- 2H-WS2 (P63/mmc), C on S's site next to C on S's site, 2H polytype, at the measured lattice, charge -1, D3h symmetry: RPBE bond length r(C–C) in the defect center 1.780 Å
- AlN, C–C complex ($\mathrm{C_{N}}$–$\mathrm{C_{N}}$), charge state +4, Cs symmetry: HSE06 at r2SCAN's lattice bond length r(C–C) in the defect center 1.249 Å